Computed values

G0W0 from r2SCAN run on MoPt2 [Immm] finished: G0W0 electron lifetime at 2 eV = 4.8 fs, G₀W₀ IMFP for 2 eV electrons = 2.6 nm, G₀W₀ IMFP for 5 eV electrons = 1.6 nm, τh at 2 eV (G₀W₀) = 9.0 fs, hot-hole inelastic mean free path λh at 2 eV from one-shot GW = 3.2 nm